With DFT-HSE06, we obtain for Ti replacing In in rhombohedral ZnInGaO4 (R3m) (ordered model, charge +1) (remark: its small supercell probably lowers the symmetry) a distance from Ti to O (the 3 nearest O) of 1.96 Å, a stretching force constant between Ti and O (the 3 nearest O) of 3.7 eV/Å², a distance from Ti to O (the 4th to 5th nearest O) of 2.06 Å, a stretching force constant between Ti and O (the 4th to 5th nearest O) of 0.4 eV/Å², a distance from Ti to O (the 6th nearest O) of 2.08 Å and a stretching force constant between Ti and O (the 6th nearest O) of -0.1 eV/Å². Calculations on Ti on Ga's site in beta-Ga2O3 (C2/m) (octahedral Ga site, charge +1) with DFT-HSE06 yield a distance from Ti to O (the 5th to 6th nearest O) of 2.10 Å and a stretching force constant between Ti and O (the 5th to 6th nearest O) of 0.7 eV/Å².